Calculated properties

With HSE06 hybrid DFT, we obtain for B1 NpTe a calculated band gap E_g of 0.00 eV.